Computed values

crystal & symmetry & system & theory & remark & P nearest-neighbour distance at the dislocation core (q = +1) [Å] & q_Löwdin(P) at the dislocation core, defect charge q = +1 [e] & lowest-energy site to core center distance (q = +1) [Å] & ΔV/V (Voronoi) of its most favorable site in the clean core (q = +1) [%] \\
\hline
silicon carbide & F$\bar{4}$3m, #216 & P on Si's site at the Si core of the Lomer edge dislocation, Burgers vector 1/2⟨110⟩, line along ⟨110⟩, glide plane (001), core structure: 5/7 ring, one defect per 12.3 Å of line & r2SCAN & the crystal between the cell's cores is strongly sheared & 1.77 & 0.97 & 2.5 & 13.5 \\